Calculated properties

crystal  space group  case  functional  remark  result
pristine GaP(110)  -  reaction GeH4(g) → GeH3* + H* (dissociative adsorption; GeH3 goes to the Ga atom and H to the P atom) at two bonded surface atoms (bare Ga and bare P), calculated in a cell of 1.25 square nanometers  r2SCAN+rVV10  -  outward dipole change Δμ per cell (TS − initial surface) 0.05 e Å; change in the outward cell dipole on forming the adsorbed products, relative to the surface before the step 0.00 e Å
non-crystalline In-Zn oxide of metal composition In:Zn = 2:1  -  O atom (bonded to 4 In; 2.88 Å from the defect) at interstitial H (charge -1; as H on metal; nearest metals Zn at 1.9 Å, In at 2.0 Å, Zn at 2.1 Å, Zn at 2.8 Å and In at 3.3 Å)  HSE06 on r2SCAN geometries  such values missed their lab check; a learned potential made the glass; usually not the lowest form at this charge  nuclear quadrupole coupling constant C_Q of ¹⁷O 2.72 MHz
alpha-Al2O3  -  Cu interstitial, spin magnetic moments of 1 and 0 μB in charge states 0 and -1, respectively, metastable in charge state 0  DD-r2SCAN  one charge is never the lowest (negative U); one vibration describes it poorly; such values missed their lab check  Huang–Rhys S of the final charge state 0 after a vertical transition at the geometry of charge state -1 62; 1D effective phonon energy ħΩ, charge 0, 0/-1 CCD 36 meV; Huang–Rhys S of the final charge state -1 after a vertical transition at the geometry of charge state 0 40; 1D effective phonon energy ħΩ, charge -1, 0/-1 CCD 49 meV; emission FWHM at 0 K for hole capture in charge state -1 0.69 eV
H loss from SiHBr* to give SiBr* and H* on the Si-terminated (210) facet of HfSi (axis convention b < c < a)  -  -  harmonic transition-state theory on optB88-vdW//rev-vdW-DF2  the same calculation in rev-vdW-DF2 missed its lab check on barriers  log10(k1/s⁻¹), forward step, T = 200 °C 8.8; log10(k1/s⁻¹), forward step, T = 300 °C 9.5; log10(k1/s⁻¹), forward step, T = 400 °C 10.0; base-10 logarithm of the per-site reverse rate constant in s⁻¹ at 300 °C and unit coverages 11.0
4H-SiC  -  N substitutional on C adjacent to an O substitutional on C, one C(h) and one C(k) site, total magnetic moment 1 μB in charge state 0 and 0 μB in charge state -1, metastable configuration for charge -1  DD-r2SCAN  one charge is never the lowest (negative U); such values missed their lab check  vertical electron photoionization energy of the defect in charge state -1 1.22 eV; vertical optical emission energy, defect to valence band, charge -1 before capture 2.28 eV
hydroxylated (111)-oriented slab of bixbyite Y2O3 with 3.1 bridged OH groups per nm²  -  F atom (in C2F3O2; bonded to C; one of 2 alike) of the adsorbed product of the step OH* + CF3COOH → O2CCF3* + H2O, coverage 0.52 × 10¹⁴ cm⁻²  r2SCAN ΔSCF on r2SCAN+rVV10 geometries  not checked against measurements; the product may have lower forms  ΔBE(F 1s) vs. F bonded to C in CF3COOH(g) -1.34 eV; F 1s binding-energy shift excluding final-state relaxation, relative to F bound to C in gaseous CF3COOH -0.28 eV; core-hole screening part of the F 1s CLS relative to F bonded to C in an isolated CF3COOH molecule -1.06 eV
hexagonal La2O3  P-3m1  Al on La's site next to a vacancy of O, charge -1, spin 1/2, on the O site with 4 La at a mean 2.39 Å, about Cs symmetry, nucleus: La with 7 O at 2.36 to 2.83 Å, 3.79 Å from the atom with the most spin, mean of 2 alike  PBEsol on HSE06 geometries  -  ∫(ρ↑ − ρ↓) dV over the atom's Voronoi cell 0.034 electrons
ZB GaAs  -  Ta substitutional on Ga, charge state +2, free-carrier scattering neglected, defect concentration 1 × 10²⁰ cm⁻³  r2SCAN + T-matrix and Boltzmann transport  this method missed its lab check on dopants that give free carriers; the defect's scattering is probably a little low  mean defect scattering rate of 0.5 THz phonons 0.086 ns⁻¹; mean defect scattering rate of 1 THz phonons 2.0 ns⁻¹; mean defect scattering rate of 1.5 THz phonons 25 ns⁻¹; mean defect scattering rate of 2 THz phonons 92 ns⁻¹; mean defect scattering rate of 3 THz phonons 53 ns⁻¹; mean defect scattering rate of 4 THz phonons 68 ns⁻¹
CuAl2  I4/mcm  free-standing 1.12 nm thick (101) film, 18 atomic layers, both faces Al-terminated and cut 0.34 Å above the next Cu layer, with 4.3 Cl atoms/nm² adsorbed in an ordered layer on the top face  r²SCAN  -  relaxed interlayer distance between layers 1 and 2 from the top 0.201 Å; relaxed interlayer distance between layers 2 and 3 from the top 0.511 Å; relaxed interlayer distance between layers 3 and 4 from the top 1.039 Å
gaseous SbCl2(NHtBu)⁺  -  doublet, cation of: (tert-butylamido)dichloroantimony  ωB97X-D3(BJ)  the ion is at best metastable  Hirshfeld atomic charge of Sb 0.64 e; Hirshfeld charge on each Cl atom -0.08 e; net Hirshfeld charge of the tert-butylamide ligand 0.52 e; Hirshfeld ρs(Sb) 0.02; lowest Hirshfeld spin population on a single Cl atom 0.00; highest Hirshfeld spin population among the chlorine atoms 0.04
non-crystalline In-Ga oxide of metal composition In:Ga = 2:1  -  O atom (bonded to 3 In and 1 Ga; 2.87 Å from the defect) at an O vacancy holding two H (charge 0; as two H on metals; the missing O was bonded to 2 In and 2 Ga; nearest metals In at 1.9 Å, Ga at 2.1 Å, In at 2.1 Å, Ga at 2.9 Å and Ga at 3.4 Å)  r²SCAN  not checked against measurements; a learned potential made the glass; includes a lasting rearrangement of the glass; with the core hole its sign may differ  O 1s XPS binding energy shift (initial-state approximation) referenced to the mean of all O sites in the defect-free film -0.07 eV; initial-state chemical shift of the O 1s XPS binding energy from the same atom's defect-free value -0.22 eV
(2×1) Ge(100) with one hydrogen atom chemisorbed on each atom of the surface dimers  -  etch step (*Ge)2(*GeH)Ge• + CF3I(g) → (*Ge)2(*GeH)GeI + CF3(g) (the dangling bond taking I from CF3I), computational cell spanning 1.28 nm² in the surface plane  rev-vdW-DF2//r2SCAN+rVV10  r2SCAN+rVV10 missed its lab check on barriers; no saddle was found; semilocal DFT tends to lower or remove radicals' barriers; the barrier from the intact adsorbed state is unknown  maximum energy increase from any state to any later state along the reaction path, counting desorption 0.16 eV
excess Re atom in non-crystalline W2C  -  atom relaxed after insertion at the largest voids, unweighted mean over sites  PBEsol on r2SCAN geometries  not checked against measurements; a learned potential made the glass; an estimate, as the glass settled further at some sites; the glass settled further at some sites  heat of solution relative to bulk Re 0.45 eV
adsorbed IrCl3 on Ir(111) with preadsorbed C2H5 at 4.8 per nm²  -  1.03 nm² of surface per periodic cell  optB88-vdW//rev-vdW-DF2  the same calculation in rev-vdW-DF2 missed its lab check on clean surfaces; it may split as it lands  ΔE_ads relative to the clean surface (positive = weaker adsorption) 1.05 eV
isolated Mo adatom on Al(111) under 3% biaxial compressive strain  -  -  RPBE  the same calculation in r2SCAN+rVV10 missed its lab check on metal adatoms; the adatom is metastable, as it's lower once it enters or rearranges the surface; functionals disagree on its spin  energy of adsorption from the free atom (negative for stable adsorption) -2.840 eV
zinc-blende InP  -  B substitutional on In adjacent to the H interstitial, charge -1, atom: P with 3 In at 2.52 Å, 2.3 Å from the defect  r²SCAN  -  ground-state partial charge on phosphorus from Bader analysis -0.73 e; Δq_Bader(P) relative to the pristine bulk 0.09 e
uncovered (110) face of molybdenum  -  Al atom (in CH3Al; bonded to C, and to 4 Mo of the surface) of reacted AlMeCl2 (split into CH3Al (on Mo) and 2 × Cl (on Mo)), coverage 0.89 × 10¹⁴ cm⁻²  r2SCAN on r2SCAN+rVV10 geometries  other products may be lower  initial-state Bader charge of Al (no core hole) 1.35 e; Al Bader charge (core-hole state, incl. hole charge) 0.28 e; ΔN_Bader of the adsorbate (core-hole state minus ground state, overestimates charge transfer) 1.89
baddeleyite-type HfO2  -  Ni substitutional on Hf, q = -2, 2 unpaired spins, phonon–free-carrier scattering neglected, defect density 1×10²⁰ cm⁻³, a < b < c  PBEsol (partly with r2SCAN force constants) + T-matrix and Boltzmann transport  the same calculation in r2SCAN missed its lab check on dopants that give free carriers; the defect's scattering is probably a little low; leaves out scattering by the defect's spin or reorientation; the host's anharmonic force constants fit less well than usual  a-axis phonon thermal conductivity at 300 K 10.6 W/m·K; lattice contribution to the thermal conductivity along [010] at 300 K 12.2 W/m·K; lattice thermal conductivity κL along c* at 300 K 9.32 W/m·K
6-cation-layer rutile (P42/mnm) GeO2(101) slab in vacuum  -  2×1 in-plane cell, uptake of 5 HF per face per 46 Å²  LDA on r2SCAN+rVV10 geometries  not checked against measurements  surface energy γ (mean of both faces, relative to the crystal and free HF at 0 K) -1.32 J/m^2; total energy referenced to the bulk P42/mnm rutile phase and isolated HF molecules (T = 0 K) -318.4 meV per cation; adsorption energy per HF relative to the bare film (negative if favorable) -1.888 eV
third transition state in the aqueous cleavage of the Si-Ge bond of SiH-Ge at a corner of a ten-atom cage cut from silicon and capped with H, as on a (111) face, with Si elsewhere (a cluster model of SiGe) by HF2⁻  -  3 further explicit waters, etchant at 1 mol/L, associative path; at this point: H transfer  ωB97M-V/SMD//B3LYP-D4  -  Si-Ge Wiberg bond order (bond to the leaving group) 0.05; central Si atomic charge (IAO) 0.71 e; charge of the departing Ge atom in the intrinsic atomic orbital basis -0.12 e
adsorbed Na monomer on clean ZrO2(-111) (monoclinic phase)  -  -  GGA-PBEsol  the same calculation in r2SCAN+rVV10 missed its lab check on barriers  hopping diffusion barrier E_hop along the lowest-barrier direction 0.452 eV; activation energy for adatom hopping in the second easiest direction 0.517 eV
uncovered (110) surface of SnO2 with the rutile structure  -  ordered monolayer of the carboxylic acid C7HF5O2 (R-COOH → RCOO* + H*, R = pentafluorophenyl, H* on a surface anion)  r2SCAN+rVV10 on rev-vdW-DF2 geometries  not checked against measurements; sensitive to the slab's thickness; a small difference, which magnifies errors  reaction energy per additional molecule as coverage goes from 1.86 to 2.33 nm⁻² (negative if favourable) -2.9 eV; reaction energy per additional molecule as coverage goes from 2.33 to 3.11 nm⁻² (negative if favourable) -2.6 eV
sublimation 1/2 Zr2(C8H20N2Si)4(s) → ZrC16H40N4Si2(g) (C8H20N2Si has SMILES CC(C)[N-][Si](C)(C)[N-]C(C)C)  -  P21/c phase, molecular solid, 4 formula units in each primitive cell  rev-vdW-DF2  this method missed its lab check on differences between like compounds; this functional's sublimation energies depend on the pseudopotentials  vibrationless sublimation energy Δ_subE at 0 K 180.7 kJ/mol; enthalpy of sublimation at 298 K, estimated as the static sublimation energy minus 2RT 175.7 kJ/mol
RhCl3* → RhCl2* + Cl* on Rh-precovered Al/Rh-terminated RhAl(110) (15.8 Rh/nm²)  -  1.01 nm² of surface per periodic cell  rev-vdW-DF2  the surface itself rearranges  dTS(Rh-Cl), breaking bond 3.26 Å; magnitude of the imaginary frequency at the transition state in the rigid-slab approximation 45 cm-1; net atomic Bader charges summed over the adsorbate in the transition state -0.81 e; ZPE(TS) − ZPE(reactant state) -0.01 eV
amorphous InGaZnO4  -  In atom (with a share of the trapped electrons; neighbours O at 2.15, 2.19, 2.22 and 2.33 Å; nearest metal Ga at 2.68 Å; 4.92 Å from the defect) at an O vacancy holding one H (charge -1; as H on metal; the missing O was bonded to 1 In, 2 Ga and 1 Zn; nearest metals Zn at 1.9 Å, Ga at 1.9 Å, In at 2.5 Å, Ga at 2.9 Å and Ga at 3.1 Å)  LAK ΔSCF on r2SCAN geometries  not checked against measurements; a learned potential made the glass; it may ionize in a larger cell; metals trap two of the electrons, and in HSE06 such forms are almost never as stable as charge +1; includes a lasting rearrangement of the glass; without the cell's charged background, about 0.2 eV higher per unit of positive charge  XPS chemical shift ΔEb of the In 3d level relative to its mean in the defect-free film -0.47 eV
a-Si4O5N2  -  reaction Si-N + HCl → Si-Cl + H-N of one molecule with one Si-N bond, with the molecule sitting by a typical 1.73 Å bond, before it reacts, whose attacked Si has 2 O and 2 N neighbours and whose leaving N has 3 Si neighbours at 107° and 129° to the bond  r2SCAN+rVV10  a learned potential made the glass  Bader charge on Si at the site of attack 3.18 e; net atomic charge of the leaving N from Bader analysis -2.31 e; Bader charge on the Cl atom of the molecule -0.37 e; Bader charge on the transferred H atom 0.36 e
gaseous Ru(EtCp)Et  -  name: ethyl(ethylcyclopentadienyl)ruthenium  G0W0@ωB97X-D3(BJ)//ωB97X-D3(BJ)  not checked against measurements  electron binding energy of occupied level 13, numbered downward from the highest with degenerate levels taken together 14.8 eV; electron binding energy of occupied level 14, numbered downward from the highest with degenerate levels taken together 15.1 eV; electron binding energy of occupied level 15, numbered downward from the highest with degenerate levels taken together 15.6 eV; electron binding energy of occupied level 16, numbered downward from the highest with degenerate levels taken together 16.7 eV; electron binding energy of occupied level 17, numbered downward from the highest with degenerate levels taken together 17.6 eV; electron binding energy of occupied level 18, numbered downward from the highest with degenerate levels taken together 17.9 eV
single chromium adatom at an A-type step, with its square microfacet, on Cu(111)  -  -  RPBE  the same calculation in r2SCAN+rVV10 missed its lab check on metal adatoms  adatom adsorption energy at the lower step edge, referenced to the isolated atom (negative if bound) -2.424 eV
*CH3O → *CH3 + *O over Rh(100)  -  -  RPBE//rev-vdW-DF2  not checked against measurements  reaction energy with each species adsorbed separately 0.01 eV
(CH3)2NNH2* → CH3N(CH2)NH2* + H* step on the (0001) facet of Ru precovered with 1.3 COD per nm²  -  1.59 nm² cell, cod: 1,5-cyclooctadiene  harmonic transition-state theory on RPBE//rev-vdW-DF2  may be too fast, as any rise to the separated fragments isn't counted  log10(k1/s⁻¹), forward step, T = 200 °C 6.2; log10(k1/s⁻¹), forward step, T = 300 °C 7.3; log10(k1/s⁻¹), forward step, T = 400 °C 8.1
initially bare Au(100), after adsorbing 17.8 S per nm²  -  1.34 nm² cell  r2SCAN+rVV10  a rebuilt layer, which a real surface needn't reach  ⟨q_Bader⟩, added S, CN_Au = 3 -0.31 e; mean S-Au bond length for added S bonded to 3 Au 2.323 Å
TiAlN2  I41/amd  P trapped at a vacancy of N, P next to 3 Al and 3 Ti, including the vacancy's formation, P taken from PH3 with release of H2, removed N referred to the pure element  RPBE on rescaled r2SCAN geometries  not checked against measurements  E_sol (no ZPE) 4.57 eV; solution energy including r2SCAN zero-point energy 4.44 eV